Computed values

Task: estimate the HSE06 hybrid DFT result for a $\mathrm{Sn_{Al}}$ center in Ca$_{2}$Ni$_{3}$AlSi$_{4}$ (P$\bar{4}$m2) (1-in-4 replacement).
Answer: DOS near E$_{F}$ (about ±0.4 eV) 0.302 states/eV per atom

Q: What does rSCAN give for Hf$_{7}$C$_{2}$N$_{5}$ (I4/mmm)?
A: The DOS near E$_{F}$ (about ±0.4 eV) is 0.235 states/eV per atom.

Task: estimate the r2SCAN meta-GGA result for TaNb$_{2}$HfO$_{8}$ (Pmmm).
Answer: DOS near E$_{F}$ (about ±0.4 eV) 0.415 states/eV per atom

Q: What does r2SCAN meta-GGA give for Sb substituting for As (4-fold site) in Ca2Cu4GeAs3 (C222) (1 in 9)?
A: The DOS near E$_{F}$ (about ±0.4 eV) is 0.264 states/eV per atom.

Q: What does HSE06 hybrid DFT give for a $\mathrm{Na_{Ti}}$ center (next to 10 Pd and 4 Ti) in Ti$_{3}$Pd$_{5}$ (P4/mmm) (1-in-12 replacement)?
A: The DOS near E$_{F}$ (about ±0.4 eV) is 0.523 states/eV per atom.

Q: What does r2SCAN meta-GGA give for Cu substituting for Ni in NiIn2Te4 (I-4) (1 in 5)?
A: The DOS near E$_{F}$ (about ±0.4 eV) is 0.683 states/eV per atom.

Q: What does r2SCAN+SOC give for a $\mathrm{V_{Si}}^{×}$ center in ordered Sr$_{0.5}$Ca$_{0.5}$ZnSi (P$\bar{3}$m1) (24 atoms per supercell)?
A: The DOS near E$_{F}$ (about ±0.4 eV) is 0.356 states/eV per atom.

Q: What does r2SCAN meta-GGA give for ScCu$_{5}$Ga$_{6}$Si (Cm) (two solute atoms near each other)?
A: The DOS near E$_{F}$ (about ±0.4 eV) is 0.253 states/eV per atom.

Q: What does HSE06 hybrid DFT give for PtPd$_{2}$Ag$_{3}$ (P$\bar{3}$m1) (remark: doubtful)?
A: The DOS near E$_{F}$ (about ±0.4 eV) is 0.403 states/eV per atom.

Q: What does MGGAC give for a $\mathrm{Nb_{V}}$ center (site 2 of 2) in V$_{4}$MoRh$_{5}$ (P4/mmm) (with 25% niobium)?
A: The DOS near E$_{F}$ (about ±0.4 eV) is 0.939 states/eV per atom.

Q: What does DFT (PBEsol) give for La6SnP2Se3 (P-1)?
A: The DOS near E$_{F}$ (about ±0.4 eV) is 0.392 states/eV per atom.

Task: estimate the GAM result for a $\mathrm{V_{Zn}}^{×}$ center (site 2 of 2) in MgTiRh$_{4}$Zn$_{2}$ (P4/mmm) (32 atoms per supercell).
Answer: DOS near E$_{F}$ (about ±0.4 eV) 0.514 states/eV per atom

Task: estimate the DFT (PBEsol) result for Sr$_{2}$Mg$_{6}$Zn$_{3}$ (P31m).
Answer: DOS near E$_{F}$ (about ±0.4 eV) 0.611 states/eV per atom

Task: estimate the TM result for a $\mathrm{V_{In}}^{×}$ center in Pt$_{6}$AgIn (P4/mmm) (32 atoms per supercell).
Answer: DOS near E$_{F}$ (about ±0.4 eV) 0.845 states/eV per atom

Q: What does DFT (PBEsol) give for a $\mathrm{Au_{Ag}}$ center in Ti$_{3}$AgCu$_{4}$ (Pmm2) (1-in-4 replacement)?
A: The DOS near E$_{F}$ (about ±0.4 eV) is 0.803 states/eV per atom.

Q: What does r2SCAN+SOC give for a $\mathrm{C_{B}}$ center in LaCoBN (P4/nmm) (1-in-8 replacement)?
A: The DOS near E$_{F}$ (about ±0.4 eV) is 0.194 states/eV per atom.